DFT results

Compound; System; Method; Remark; Result
H-covered Ge(110); reaction GaCH3(g) + H* → GaH(CH3)* (insertion in a surface bond) at a surface Ge atom, 1.36 nm² cell; transition-state theory on ωB97M-V//r2SCAN+rVV10; not checked against measurements; "log10(rate/s⁻¹) per free site from the gas at 1 Torr, 300 °C -5.1; log10(rate/s⁻¹) per free site from the gas at 1 Torr, 400 °C -3.9; log10(rate/s⁻¹) per free site from the gas at 1 Torr, 500 °C -3.1; log10 of the surface reaction rate constant in s⁻¹, starting from the adsorbed state, at 300 °C 3.9; log10 of the surface reaction rate constant in s⁻¹, starting from the adsorbed state, at 400 °C 5.2"
α-cristobalite SiO2(101) with 4.9 Q3 silanols (single Si-OH) per nm²; reaction O-H* + VOCl3 → O-VCl3(OH)* (addition across a double bond), cell cross-section 1.63 nm² parallel to the surface; transition-state theory on r2SCAN+rVV10; "not checked against measurements; a lower path may exist"; "log10(rate/s⁻¹) per free site from the gas at 1 Torr, 100 °C -6.8; log10(rate/s⁻¹) per free site from the gas at 1 Torr, 200 °C -5.4; log10(rate/s⁻¹) per free site from the gas at 1 Torr, 300 °C -4.4; log10(rate/s⁻¹) per free site from the gas at 1 Torr, 400 °C -3.8; log10 of the surface reaction rate constant in s⁻¹, starting from the adsorbed state, at 100 °C -0.7; log10 of the surface reaction rate constant in s⁻¹, starting from the adsorbed state, at 200 °C 1.9"